Calculated properties

| crystal | space group | system | method | result | measured |
|---|---|---|---|---|---|
| spinel magnesium gallate | - | pressure: 1.5 GPa | PBEsol | lattice constant a 8.342 Å; density 5.212 g/cm³; mean distance to the nearest neighbour 1.974 Å | MgGa2O4 (spinel, Fd-3m) at ambient pressure: a = 8.28 Å (polycrystal), density 5.298 g/cm³ (X-ray density) |
| Cs1 H6 K1 O6 Sn1 | No. 146 | biaxially strained by +2% in the (0001) plane | r2SCAN | lattice constant a 7.076 Å; lattice constant c 12.20 Å; density 3.700 g/cm³; mean distance to the nearest neighbour 1.300 Å; shortest distance from O to its first shell of neighbours 0.978 Å; longest distance from O to its first shell of neighbours 0.981 Å | - |